- Ca2NF (calcium nitride fluoride) (space group R3m): r2SCAN + spin-orbit coupling valence-band spin splitting Δv 0.00 meV, spin-splitting energy ΔE (CB) 0.00 meV
- AlHfRu2 (space group P4/mmm): DFT (r2SCAN) minimum Ru–Al interatomic distance 2.65 Å, minimum Ru–Hf interatomic distance 2.75 Å
- C12H16Cl2CuN4O2 (space group P-1): r2SCAN+rVV10 absolute value of eQV_zz/h at the oxygen nucleus 10.1 MHz, maximum oxygen nuclear quadrupole resonance (NQR) frequency 2.87 MHz, electric field gradient (EFG) Vzz at chlorine nuclei 12.1 ×10²¹ V/m², EFG asymmetry parameter η at the Cl site 0.42, absolute value of eQV_zz/h at the chlorine nucleus 23.9 MHz, maximum chlorine nuclear quadrupole resonance (NQR) frequency 12.3 MHz
- Co3ScAs2 (space group C2/m): DFT (r2SCAN) avg. Bader charge (Sc) 1.62 e, avg. Bader charge (Co) -0.07 e, avg. Bader charge (As) -0.70 e
- PdZn3K4F12 (space group Im-3m): DFT (r2SCAN) energy above the ground-state hull 13 meV atom⁻¹, E_coh 3.77 eV atom⁻¹, theoretical density 4.12 g/cm^3
- NiTiP2 (space group Pnma): DFT (r2SCAN) elastic modulus c11 247 GPa, elastic modulus c12 99.3 GPa, elastic modulus c13 88.6 GPa, elastic modulus c22 306 GPa, elastic modulus c23 113 GPa, elastic modulus c33 244 GPa
- Na2ZnHf2Se6 (space group C2/m): r2SCAN+rVV10 energy above the ground-state hull 64 meV atom⁻¹, E_coh 4.39 eV atom⁻¹, theoretical density 5.93 g/cm^3, formation energy per atom including spin-orbit coupling -1.341 eV atom⁻¹
- NbRbCs2Br8 (space group P2/m): r2SCAN+rVV10 shifted to the HSE06 gap refractive index at 589 nm for light polarized along b 1.69, 589 nm index of refraction with vibration direction nearly normal to (001) 1.79, refractive index at 589 nm in a direction 7° from the a axis 2.10
- MnRhTaO6 (space group P42nm): r2SCAN+U bulk-to-shear modulus ratio 2.40, compressional wave velocity 7.09 km s⁻¹, transverse speed of sound 3.67 km s⁻¹, average acoustic velocity 4.10 km s⁻¹, θ_Debye 557 K, κph,min 1.7 W/(m·K)
- InAuPtMg (space group F-43m): DFT (r2SCAN) volume 18 Å3/atom
- HfNa8P4 (space group Fd-3m): hybrid DFT (HSE06) theoretical E_gap 2.1 eV
- PbAuSb (space group P63mc): r2SCAN+rVV10 DOS at the Fermi level (SOC included) 0.26 per eV per atom
- Hf2O9As2 (space group C2/m): DFT (r2SCAN) electron effective mass along [010] 0.46 m_e, conduction-band effective mass 4° off the bc-plane normal 0.61 m_e, effective mass mn* for electrons 4° away from the c axis 1.0 m_e
- FeRuRh2 (space group P4/mmm): DFT (r2SCAN) ΔHf 0.0 eV atom⁻¹
- Ba3Ag2Zn9 (space group Immm): DFT (r2SCAN) shortest Zn–Zn distance 2.56 Å, minimum Ag–Zn interatomic distance 2.60 Å, minimum Ba–Zn interatomic distance 3.36 Å
- Ga2IrZr2 (space group P4/mbm): DFT (r2SCAN) shortest Ga–Ga distance 2.48 Å, minimum Ir–Ga interatomic distance 2.57 Å, minimum Zr–Ga interatomic distance 2.71 Å